gaseous TaF5(SMe2)⁺, doublet, in loosely held pieces, cation of: (dimethyl sulfide)pentafluorotantalum by ωB97X-D3(BJ) → minimum Ta-F distance 1.840 angstrom, d(Ta–S) 4.531 angstrom
gaseous TaF5(OH2)⁺, doublet, rearranged, cation of: aquapentafluorotantalum by ωB97X-D3(BJ) → minimum Ta-F distance 1.816 angstrom, d(Ta–O) 4.305 angstrom